Within r2SCAN+rVV10, the reaction Al-O + H2 → Al-H + H-O of one molecule with one Al-O bond in non-crystalline Al2SiO5 (at one 1.87 Å bond picked as typical, with the attacked Al bonded to 5 O, and the leaving O to 4 Al at angles of 84°, 123° and 138° to the bond, in the product) (remark: a learned potential made the glass; other bonds change too) is found to have an Al(attacked)–O(leaving) distance of 3.02 angstrom, an Al–H distance (attacked atom to the molecule's attacking atom) of 1.72 angstrom, an attacking hydrogen–transferred hydrogen separation of 3.18 angstrom and a distance of the transferred hydrogen atom from the leaving oxygen atom of 0.98 angstrom.

The reaction Al-O + H2 → Al-H + H-O of one molecule with one Al-O bond in non-crystalline LaAlO3 (at one 1.78 Å bond picked as typical, with the attacked Al bonded to 4 O, and the leaving O to 2 Al and 1 La at angles of 114° and 122° to the bond, with the molecule beside it, before it reacts) was studied in r2SCAN+rVV10 (remark: a learned potential made the glass), where its Al(attacked)–O(leaving) distance equals 1.78 angstrom, its Al–H distance (attacked atom to the molecule's attacking atom) equals 3.49 angstrom, its attacking hydrogen–transferred hydrogen separation equals 0.75 angstrom and its distance of the transferred hydrogen atom from the leaving oxygen atom equals 2.30 angstrom.